Calculated properties

* RuSi in Pm-3m, Ni_Si defect: RPBE on r2SCAN geometries (remark: not checked against measurements; may not be converged with the cell's size) solution energy of Ni relative to bulk Ni and bulk Si 0.88 eV
* W2N in I41/amd, Y on W's site: r²SCAN (remark: not checked against measurements; the host's order may not be its lowest; the ideal crystal is unstable in this method) solution energy of Y relative to bulk Y and bulk W -1.31 eV